Calculated properties

Hf4Zr2C5 (No. 166), vanadium on the Hf site (site 1 of 2), 1/12 substitution
functional: r2SCAN+SOC
density of states within about 0.4 eV of the Fermi energy: 0.412 states/eV per atom

La3GeSe2 (No. 12), Sb on the Ge site, 1/5 substitution
functional: r2SCAN
density of states within about 0.4 eV of the Fermi energy: 0.383 states/eV per atom

Ca2Rh3AlSi4 (P-4m2), neutral Ca interstitial, 30-atom cell
functional: r2SCAN
density of states within about 0.4 eV of the Fermi energy: 0.410 states/eV per atom

Na2NiH4 (No. 139), Pd on the Ni site, 1/9 substitution
functional: vdW-DF-cx
density of states within about 0.4 eV of the Fermi energy: 0.152 states/eV per atom

CoPt9Pd2 (No. 123), Ni on the Co site, 1/4 substitution
functional: PBEsol
remark: not the ground state
density of states within about 0.4 eV of the Fermi energy: 1.416 states/eV per atom
spin polarisation in the vicinity of the Fermi level: -14.31 %
largest single-site spin moment (m_max): 2.111 μ_B

Fe2Co (No. 164)
functional: HSE06
density of states within about 0.4 eV of the Fermi energy: 0.352 states/eV per atom
spin polarisation in the vicinity of the Fermi level: -39.19 %
largest single-site spin moment (m_max): 3.103 μ_B

Ti3WCo2 (P4/mmm)
functional: PBEsol
density of states within about 0.4 eV of the Fermi energy: 0.940 states/eV per atom

Sr2AuGe3 (No. 69), neutral vacancy on the Sr sublattice (next to 4 Au and 8 Ge), cell size N_atoms = 24
functional: rMS-RPBEl
density of states within about 0.4 eV of the Fermi energy: 0.321 states/eV per atom